At the r2SCAN meta-GGA level, double perovskite NaGdMgWO6 shows a spontaneous polarisation of 18.4 μC/cm², a switching barrier upper bound of 22.8 meV/atom, a polar well depth upper bound of 22.8 meV/atom, an ideal switching field upper bound of 26.4 MV/cm and a non-polar reference's energy above the crystal of 22.8 meV/atom.
According to r2SCAN meta-GGA, Sr2InGaS5 (Cmc2_1) has a spontaneous polarisation of 35.7 μC/cm², a switching barrier upper bound of 156 meV/atom, a polar well depth upper bound of 147 meV/atom, an ideal switching field upper bound of 71.8 MV/cm and a non-polar reference's energy above the crystal of 147 meV/atom.
At the r2SCAN meta-GGA level, BiGaO3 (Pmc2_1) shows a spontaneous polarisation of 127 μC/cm², a switching barrier upper bound of 100 meV/atom, a polar well depth upper bound of 100 meV/atom, an ideal switching field upper bound of 24.4 MV/cm and a non-polar reference's energy above the crystal of 100 meV/atom.
According to r2SCAN+U, Mg2NbMoO6 (R3) has a spontaneous polarisation of 69.0 μC/cm², a switching barrier upper bound of 60.4 meV/atom, a polar well depth upper bound of 28.4 meV/atom, an ideal switching field upper bound of 47.3 MV/cm and a non-polar reference's energy above the crystal of 28.4 meV/atom.
According to r2SCAN+rVV10, KTbGeS4 (P2_1) (remark: 4f levels left out) has a spontaneous polarisation of 11.1 μC/cm², a switching barrier upper bound of 10.9 meV/atom, a polar well depth upper bound of 10.9 meV/atom, an ideal switching field upper bound of 9.9 MV/cm and a non-polar reference's energy above the crystal of 10.9 meV/atom.
At the r2SCAN meta-GGA level, La2CuAlS5 (Cmc2_1) shows a spontaneous polarisation of 16.8 μC/cm², a switching barrier upper bound of 50.8 meV/atom, a polar well depth upper bound of 50.8 meV/atom, an ideal switching field upper bound of 32.9 MV/cm and a non-polar reference's energy above the crystal of 50.8 meV/atom.
According to r2SCAN meta-GGA, Sc3InS6 (R3) has a spontaneous polarisation of 60.1 μC/cm², a switching barrier upper bound of 151 meV/atom, a polar well depth upper bound of 151 meV/atom, an ideal switching field upper bound of 29.8 MV/cm and a non-polar reference's energy above the crystal of 151 meV/atom.
At the r2SCAN+U level, CaV5O7 (P21/m) shows a spontaneous polarisation of 0.0 μC/cm².
According to r2SCAN+rVV10, Rb2SnTe5 (I4/mcm) has a spontaneous polarisation of 0.0 μC/cm².
At the r2SCAN meta-GGA level, wurtzite AlN (P63mc) shows a spontaneous polarisation of 135 μC/cm², a switching barrier upper bound of 119 meV/atom, a polar well depth upper bound of 112 meV/atom, an ideal switching field upper bound of 37.7 MV/cm and a non-polar reference's energy above the crystal of 112 meV/atom. When it is measured, the spontaneous polarisation is 5.5 μC/cm² (wurtzite, along c, magnitude, from stacking fault potential, uncertainty 0.032, electron holography).